{"formula": "KVP2S7", "sg": "C2", "xc": "r²SCAN", "isochoric specific heat at 298 K [J/(g K)]": 0.624}
{"formula": "orthorhombic ZnSbF7", "sg": "Imma, #74", "xc": "r²SCAN", "isochoric specific heat at 298 K [J/(g K)]": 0.574}
{"formula": "rock-salt CaS", "sg": "Fm-3m, #225", "xc": "r²SCAN", "isochoric specific heat at 298 K [J/(g K)]": 0.636}
{"formula": "rhombohedral Tl2Zr3OF12", "sg": "R-3m, #166", "xc": "r²SCAN", "isochoric specific heat at 298 K [J/(g K)]": 0.410}
{"formula": "monoclinic SnI2", "sg": "C2/m, #12", "xc": "r²SCAN+rVV10", "isochoric specific heat at 298 K [J/(g K)]": 0.199}
{"formula": "CaNiSi2O6 clinopyroxene", "xc": "r²SCAN+U", "isochoric specific heat at 298 K [J/(g K)]": 0.667}
{"formula": "orthorhombic Li6Sr3Ta2O11", "sg": "Pmma, #51", "xc": "r²SCAN", "isochoric specific heat at 298 K [J/(g K)]": 0.502}
{"formula": "triclinic Lu2V2O7", "sg": "P1, #1", "xc": "r²SCAN+U", "isochoric specific heat at 298 K [J/(g K)]": 0.373}
{"formula": "orthorhombic CsTbSiS4", "sg": "P2_12_12_1, #19", "xc": "r²SCAN+rVV10", "isochoric specific heat at 298 K [J/(g K)]": 0.344}
{"formula": "LiLuF4", "sg": "I41/a", "xc": "r²SCAN", "isochoric specific heat at 298 K [J/(g K)]": 0.483}
{"formula": "trigonal KLiSO4", "sg": "P31c, #159", "xc": "r²SCAN", "isochoric specific heat at 298 K [J/(g K)]": 0.833}
{"formula": "rhombohedral ordered ZnTe0.2Se0.8", "sg": "R3m, #160", "xc": "r²SCAN", "isochoric specific heat at 298 K [J/(g K)]": 0.308}
{"formula": "rhombohedral ordered Mg0.5Cd0.5O", "sg": "R-3m, #166", "xc": "r²SCAN", "isochoric specific heat at 298 K [J/(g K)]": 0.489}
{"formula": "olivine LiScGeO4", "xc": "r²SCAN", "isochoric specific heat at 298 K [J/(g K)]": 0.687}
{"formula": "rhombohedral NaTbS2", "sg": "R-3m, #166", "xc": "r²SCAN", "isochoric specific heat at 298 K [J/(g K)]": 0.379}
{"formula": "BaAl4Sb2O12", "sg": "I4/m", "xc": "r²SCAN", "isochoric specific heat at 298 K [J/(g K)]": 0.477}
{"formula": "triclinic Ba(O2)F3", "sg": "P-1, #2", "xc": "r²SCAN+rVV10", "isochoric specific heat at 298 K [J/(g K)]": 0.576}
{"formula": "hexagonal Rb3Mo2Br9", "sg": "P6_3/mmc, #194", "xc": "r²SCAN+U+rVV10", "isochoric specific heat at 298 K [J/(g K)]": 0.291}
{"formula": "rhombohedral Rb4MnBr6", "sg": "R-3c, #167", "xc": "r²SCAN+U+rVV10", "isochoric specific heat at 298 K [J/(g K)]": 0.308}
{"formula": "SrMgP3O2N5", "sg": "P21/c", "xc": "r²SCAN", "isochoric specific heat at 298 K [J/(g K)]": 0.588}
{"formula": "monoclinic YSc2In3Se6", "sg": "C2/m, #12", "xc": "r²SCAN+rVV10", "isochoric specific heat at 298 K [J/(g K)]": 0.290}
{"formula": "monoclinic BiAl(BO3)2", "sg": "C2, #5", "xc": "r²SCAN", "isochoric specific heat at 298 K [J/(g K)]": 0.435}
{"formula": "Sr2Mn(OH)6", "sg": "P21/c", "xc": "r²SCAN+U", "isochoric specific heat at 298 K [J/(g K)]": 0.716}
{"formula": "trigonal CsK2Ho(PO4)2", "sg": "P-3m1, #164", "xc": "r²SCAN", "isochoric specific heat at 298 K [J/(g K)]": 0.452}
{"formula": "titanite-type NaTiO(PO4)", "xc": "r²SCAN", "isochoric specific heat at 298 K [J/(g K)]": 0.750}
{"formula": "monoclinic Rb3InS3", "sg": "C2/m, #12", "xc": "r²SCAN+rVV10", "isochoric specific heat at 298 K [J/(g K)]": 0.356}
{"formula": "rhombohedral KNiAsO4", "sg": "R-3, #148", "xc": "r²SCAN+U", "isochoric specific heat at 298 K [J/(g K)]": 0.562}
{"formula": "tetragonal HfZrON2", "sg": "I4mm, #107", "xc": "r²SCAN", "isochoric specific heat at 298 K [J/(g K)]": 0.297}
{"formula": "As2OS2", "sg": "P1", "xc": "r²SCAN+rVV10", "isochoric specific heat at 298 K [J/(g K)]": 0.466}
{"formula": "cubic Ag3Sn2Si3P6", "sg": "I-43m, #217", "xc": "r²SCAN", "isochoric specific heat at 298 K [J/(g K)]": 0.367}
{"formula": "CaSc2Te4", "sg": "P2/m", "xc": "r²SCAN+rVV10", "isochoric specific heat at 298 K [J/(g K)]": 0.262}
{"formula": "CuZnW2O8", "sg": "P1", "xc": "r²SCAN", "isochoric specific heat at 298 K [J/(g K)]": 0.356}